First-principles data

rhombohedral Sb2Te3 [R-3m], O on Te's site, on the 6c site with 3 Sb neighbours at a mean 3.00 Å, in the growth that favours it most, with chemical potentials relative to the elements of -2.42 eV for O and -0.22 eV for Te; r2SCAN+rVV10 with HSE06 band edges (remark: an unsure finite-size correction; a lower state may be missing; not checked against measurements); formation energy with Fermi level at valence band top (charge 0): 1.39 eV; formation energy with Fermi level in mid gap: 1.39 eV
STHs (O-O peroxide defect, q = +2) in a-In-Zn-O (In/Zn = 2/1), on atoms within a few Å of an O site at the VBM, initially bonded to In (2.02 Å), In (2.03 Å) and Zn (2.34 Å); r²SCAN (remark: a learned potential made the glass; not checked against measurements, and a related check on crystals missed; one site in one model; includes a lasting rearrangement of the glass; the holes would rather be in the valence band); transition level below conduction band (+2/0): 0.96 eV; transition level above valence band (+2/0): -0.17 eV
amorphous InGaZnO4 cooled from the melt at 270 K/ps, Ga atom (bonded to 4 O; 3.44 Å from the defect) at interstitial H (charge +1; as a hydroxyl; nearest metals Zn at 2.6 Å, Zn at 2.6 Å, Zn at 2.7 Å, In at 2.9 Å and Ga at 3.1 Å); LAK on r2SCAN geometries (remark: such values missed their lab check; a learned potential made the glass); quadrupole coupling C_Q of ⁷¹Ga: 30.0 MHz
Ce-doped o-HfO2 (Pca2₁) at 12.5% of the cation sites, with the dopants layered in successive adjacent cation planes perpendicular to a, stress-free Hf28Ce4O64 cell, monodomain, 1 = long axis, 3 = polarization direction with fluorite as the nonpolar reference; PBEsol (remark: not checked against measurements); elastic constant C44: 86 GPa; elastic constant C55: 83 GPa; elastic constant C66: 119 GPa